{"formula": "As₂Pd₃", "sg": "Ibam", "xc": "DFT (r2SCAN)", "states at the Fermi level [per eV per atom]": 0.38}
{"formula": "Ca2PaPuN4", "sg": "P2/m", "xc": "DFT (r2SCAN)", "magnetisation [T]": 0.47, "spin polarisation at Fermi level [%]": 91}